We ran HSE06 on the (100) surface of Zr2Zn3 (space group P4/mbm, tetragonal) (thickness t = 12.9 Å) and found that its work function is 3.23 eV. We ran MGGAC on a neutral oxygen self-interstitial in Cr2TiO4 (space group Fddd, orthorhombic) (28-atom supercell) and found that its net spin moment of the cell is 0.007 μB and its largest spin moment on one atom is 3.557 μB. When ZrAg2In (space group Fm-3m, cubic) is calculated with r2SCAN+SOC, the density of states within about 0.4 eV of the Fermi level is 0.373 states/eV per atom. When YAu2 (space group I4/mmm, tetragonal) is calculated with PBEsol, the density of states within about 0.4 eV of the Fermi level is 0.360 states/eV per atom.